DFT results

Formula	System	Method	Remark	Result
Sc-doped tetragonal (P42/nmc) ZrO2 with Sc on 12.5% of cation sites and compensating vacancies on 3.12% of O sites	in-plane cell vectors of the polar phase's (001) plane scaled by +2% biaxial strain, own orientation of lowest energy, one special quasi-random Zr28Sc4O62 cell	r²SCAN+rVV10	the tetragonal cell is distorted, and is tetragonal only on average	Bader charge of Sc (average) 2.10 e; Bader charge of Zr (average) 2.67 e; Bader charge of O (average) -1.34 e
antipolar orthorhombic (Pbca) HfO2 with Sc on 6.25% of the cation sites and compensating vacancies on 1.56% of the O sites	clamped to the polar phase's (001) plane at 0% biaxial strain, in its own lowest orientation, one quasi-random Hf30Sc2O63 cell	r²SCAN+rVV10	-	Bader charge of Sc (average) 2.12 e; Bader charge of Hf (average) 2.73 e; Bader charge of O (average) -1.37 e